Ti3GeN2 (space group P63/mmc) was studied in r²SCAN, where its near-Fermi-level density of states (DOS, window half-width ≈ 0.4 eV) equals 0.437 states/eV per atom.
Within WC, orthorhombic TaSi2C3 (space group Cmc21, #36) (remark: doubtful: it includes the strain energy of another functional's geometry) is found to have an E_form of 0.0 eV/atom.
Within r²SCAN, RbNa2SbO4 (space group I222) is found to have an electron effective mass of 0.46 mₑ.
The (001) surface of Pd2Te (space group I4/mmm) (4.1 Å film) was studied in vdW-DF3-opt2 (remark: doubtful), where its near-Fermi-level density of states (DOS, window half-width ≈ 0.2 eV) equals 0.482 states/eV per atom.
hexagonal Ca2LaGa6 (space group P6/mmm, #191) was studied in r²SCAN, where its mean atomic volume equals 23 A^3/atom.
rhombohedral BaSr2Cu3As3 (space group R32, #155) was studied in r²SCAN, where its polycrystalline transverse sound velocity equals 2.642 km/s and its Debye temperature (elastic) equals 304.8 K.
Within vdW-DF2, tetragonal FePdNi2N (space group P4/mmm, #123) is found to have a near-Fermi-level density of states (DOS, window half-width ≈ 0.4 eV) of 1.047 states/eV per atom, a spin polarization near the Fermi level of -36.87 % and a largest single-site spin moment (m_max) of 2.578 μB.
Within GGA-PBEsol, a (11-20) film of Ni2AgIn2 (about 9 Å thick, with Pd for the outermost Ag) is found to have an E_vac − EF of 4.5 eV.
Within r²SCAN, the orthorhombic TlHgCl3(0 1 0) surface (space group Pnma, #62) (8.6-Å-thick slab) (remark: doubtful: it includes the strain energy of another functional's geometry) is found to have a surface energy per unit area of 0.2 J m-2.
Within HSE, the trigonal Co4PdNi(11-20) surface (space group P3m1, #156) (3.8-Å-thick slab) (remark: doubtful: the run may have ended in a false, metastable or unconverged electronic or spin state) is found to have a total magnetic moment per atom of 1.5 μB/atom.
Within LDA, tetragonal Ni2Si (dinickel silicide) (space group P4/nmm, #129) is found to have a near-Fermi-level density of states (DOS, window half-width ≈ 0.2 eV) of 0.232 states/eV per atom.
Sulfur at the selenium position in rhombohedral Rb2CdSe2O6 (space group R-3m, #166) (site fraction 1/6) was studied in HSE, where its a-axis lattice constant equals 5.748 Å, its length of lattice vector c equals 19.91 Å, its mean distance between the dopant and its 3 nearest neighbours equals 1.530 Å and its relative change in volume per atom equals -1.109 %.
Within PBEsol+SOC, the (10-10) surface of K2AgVCl6 (space group P-3m1) (5.9 Å film) (remark: doubtful: it includes the strain energy of another functional's geometry) is found to have a surface energy per unit area of 0.1 J m-2.
tetragonal SrZn4Ge3 (space group P4/mmm, #123) was studied in r2SCAN+rVV10+SOC (remark: doubtful: it includes the strain energy of another functional's geometry), where its E_form equals -0.2 eV/atom.
Sr2Ir2CuSi3 (space group Amm2) was studied in GGA-PBEsol, where its near-Fermi-level density of states (DOS, window half-width ≈ 0.2 eV) equals 0.483 states/eV per atom, its shear modulus (VRH average) equals 63.56 GPa, its VRH-averaged elastic modulus E equals 160.5 GPa, its Hill-averaged Poisson ratio equals 0.263, its longitudinal sound velocity vl (polycrystalline) equals 4.990 km/s and its polycrystalline transverse sound velocity equals 2.831 km/s.
The (100) surface of Nb2TiMoC4 (space group I-4m2) (11.0 Å film) was studied in HSE (remark: doubtful: it includes the strain energy of another functional's geometry), where its surface energy per unit area equals 1.5 J m-2.
Within HSE, the (100) surface of monoclinic Lu2O3 (space group C2/m) (4.5 Å film) is found to have an electron affinity χ of 2.0 eV. Experimentally, Lu2O3 (Ia-3) has an electron affinity of 2 eV.
Ti substituting for Ta (site 3 of 3) in ZrTa5Al2C4 (space group P-3m1) (1 in 20) was studied in GGA-PBEsol, where its ΔE_sub equals -0.8 eV.
Within MS0, the cubic Fr2ScInCl6(1 1 0) surface (space group Fm-3m, #225) (15.4-Å-thick slab) is found to have an ionization potential of 6.2 eV.
Within r2SCAN+SOC, the hexagonal Sr3RhIn3Sn2(10-10) surface (space group P-62m, #189) (13.3-Å-thick slab) (remark: doubtful: it includes the strain energy of another functional's geometry) is found to have a surface energy per unit area of 0.7 J m-2.
Within HSE, phosphorus at the nitrogen position in rhombohedral VTi3C3N (space group R3m, #160) (site fraction 1/4) is found to have a ΔE_sub of 3.6 eV.
The (11-20) surface of rhombohedral CsBr3 (cesium tribromide) (space group R-3m, #166) (12.8-Å-thick slab) was studied in GGA-PBEsol, where its surface energy per unit area equals 0.1 J m-2.
Arsenic at the sulfur position (site 2 of 5) in trigonal Mo3S5Se (space group P3m1, #156) (site fraction 1/20) was studied in LDA (remark: doubtful), where its calculated largest eigenvalue gap in the neighborhood of the Fermi level equals 0.494 eV.
Within r2SCAN+D3(BJ)-ATM, hexagonal Hf4ZnN2S (space group P-6m2, #187) is found to have a near-Fermi-level density of states (DOS, window half-width ≈ 0.4 eV) of 0.284 states/eV per atom.
The (010) surface of SrTeO4 (space group P2/c) (18.1 Å film) was studied in rev-vdW-DF2 (remark: doubtful: it includes the strain energy of another functional's geometry), where its surface energy per unit area equals 0.6 J m-2.
the orthorhombic Pb2SeTe(1 1 0) surface (space group Pmn21, #31) (12.6-Å-thick slab) was studied in HSE, where its electron affinity χ equals 3.8 eV.
Within GGA-PBEsol, manganese at the chromium position in orthorhombic CrIr5 (space group Cmmm, #65) (site fraction 1/6) is found to have an a-axis lattice constant of 3.793 Å, a b-axis length of 11.35 Å, a length of lattice vector c of 3.799 Å, a mean distance between the dopant and its 12 nearest neighbours of 2.675 Å and a relative change in volume per atom of 0.017 %.
Within GGA-PBEsol, rhombohedral ScBiFe2O6 (space group R3, #146) (remark: doubtful) is found to have an E_form of -1.8 eV/atom.
Within GGA-PBEsol, orthorhombic W2NiCuAl4 (space group Pmmm, #47) is found to have a near-Fermi-level density of states (DOS, window half-width ≈ 0.4 eV) of 0.480 states/eV per atom.
Within GGA-PBEsol, the orthorhombic Pb2SnSe3(0 1 0) surface (space group Cmmm, #65) (9.1-Å-thick slab) is found to have a surface energy per unit area of 0.3 J m-2.
Within r²SCAN, a neutral Ga vacancy in BaSrPd2Ga2 (space group P-3m1) (24-atom cell) is found to have an average outward movement of the atoms coordinating the defect site of 0.169 Å and a largest displacement of a host atom of 0.171 Å.
cubic Hf2Ir6B (space group Fm-3m, #225) was studied in mBEEF, where its mean atomic volume equals 14 A^3/atom.